According to DFT-PBEsol, a (001)-oriented film of CrAl<sub>2</sub> (approximately 12 Å thick, with Ga on the outermost Al sites) has a magnetization M of 0.84 μ_B/atom.
According to HISS, the (100) surface plane of Au<sub>3</sub>Ag<sub>5</sub> in I-4m2 (8.1 Å thick layer) (remark: doubtful: it includes the strain energy of another functional's geometry) has a specific surface energy of 0.95 J m-2.
According to r²SCAN+D4, the (110) surface plane of Rb<sub>2</sub>HgO<sub>2</sub> in I4/mmm (11.6 Å thick layer) has a specific surface energy of 0.23 J m-2.
At the DFT-r2SCAN level, a nickel-on-platinum substitution in Mg<sub>5</sub>YPt in Cmcm (substituted fraction x = 1/6) shows a N(E) within ~0.4 eV of E<sub>F</sub> of 0.457 states/eV per atom.